Calculated properties

When an O atom (bonded to 2 In and 1 Ga; 3.49 Å from the defect) at interstitial H (charge +1; as a hydroxyl; nearest metals In at 2.5 Å, In at 2.6 Å, In at 2.6 Å, In at 2.7 Å and Ga at 2.8 Å) in a-In–Ga–Zn–O with cation ratio In:Ga:Zn = 4:1:1 is calculated with r²SCAN (remark: such values missed their lab check; a learned potential made the glass; the sign means little, as η is near 1), the quadrupole coupling C_Q of ¹⁷O is 3.94 MHz and the field-gradient asymmetry η is 0.94. When an O atom (bonded to 1 In, 1 Ga and 1 Zn at 1.81 to 2.06 Å) in amorphous In-Ga-Zn oxide (In:Ga:Zn = 1:1:4) (defect-free, quenched sample 5) is calculated with r2SCAN with semicore states (remark: such values missed their lab check; a learned potential made the glass), the quadrupole coupling C_Q of ¹⁷O is 4.93 MHz. When an O atom (bonded to 3 In and 1 Zn; 3.55 Å from the defect) at interstitial H (charge -1; as H on metal; nearest metals Zn at 1.6 Å, Zn at 2.4 Å, In at 2.7 Å, In at 3.3 Å and In at 3.4 Å) in a-In-Zn-O (cation ratio In:Zn = 2:1) is calculated with r²SCAN (remark: such values missed their lab check; a learned potential made the glass; usually not the lowest form at this charge; the sign means little, as η is near 1), the quadrupole coupling C_Q of ¹⁷O is -1.48 MHz and the field-gradient asymmetry η is 0.94. When an O atom (bonded to 3 Ga; 3.67 Å from the defect) at interstitial H (charge +1; as a hydroxyl; nearest metals Ga at 2.4 Å, In at 2.8 Å, Ga at 2.8 Å, Ga at 3.0 Å and In at 3.1 Å) in amorphous In-Ga-Zn oxide (In:Ga:Zn = 1:4:1) is calculated with r²SCAN (remark: such values missed their lab check; a learned potential made the glass), the quadrupole coupling C_Q of ¹⁷O is 4.32 MHz and the field-gradient asymmetry η is 0.38. When an O atom (bonded to 2 Ga and 1 Zn; 2.89 Å from the defect) at an O vacancy (charge +2; the missing O was bonded to 3 Ga; nearest metals Ga at 2.1 Å, Ga at 2.1 Å, Ga at 2.6 Å, Ga at 2.8 Å and Zn at 2.9 Å) in a-Ga-Zn-O (cation ratio Ga:Zn = 2:1) is calculated with HSE06 on r2SCAN geometries (remark: such values missed their lab check; a learned potential made the glass), the quadrupole coupling C_Q of ¹⁷O is 6.03 MHz. When an O atom (bonded to 2 In and 1 Ga at 1.81 to 2.18 Å) in amorphous In-Ga-Zn oxide (In:Ga:Zn = 2:1:2) (defect-free, quenched sample 5) is calculated with LAK on r2SCAN geometries (remark: such values missed their lab check; a learned potential made the glass), the quadrupole coupling C_Q of ¹⁷O is 4.30 MHz. When an O atom (bonded to 4 Zn at 1.91 to 2.14 Å) in a-In-Zn-O (cation ratio In:Zn = 1:5) (pristine, quenched model 4) is calculated with r2SCAN with semicore states (remark: such values missed their lab check; a learned potential made the glass), the quadrupole coupling C_Q of ¹⁷O is -2.17 MHz. When an O atom (bonded to 2 In and 1 Ga; 3.89 Å from the defect) at an O vacancy holding one H (charge -1; as H on metal; the missing O was bonded to 2 In and 1 Ga; nearest metals Ga at 1.5 Å, In at 2.0 Å, In at 2.6 Å, In at 3.2 Å and Ga at 3.2 Å) in amorphous In-Ga oxide (In:Ga = 2:1) is calculated with HSE06 on r2SCAN geometries (remark: such values missed their lab check; a learned potential made the glass; it may ionize in a larger cell; metals trap two of the electrons, and in HSE06 such forms are almost never as stable as charge +1), the quadrupole coupling C_Q of ¹⁷O is 4.28 MHz.